Calculated properties

optB88-vdW//rev-vdW-DF2 gives the reaction (CH3)2NNH2* → CH3N(CH2)NH2* + H* on Ir(111) precovered with 7.8 Cl per nm² (1.03 nm² cell) (remark: the same calculation in rev-vdW-DF2 missed its lab check on clean surfaces' barriers; the search may have missed a lower arrangement of the layer) an activation energy from the adsorbed reactant of 0.96 eV and a ΔEa,app (covered − clean), with gas-phase reference states of 0.57 eV.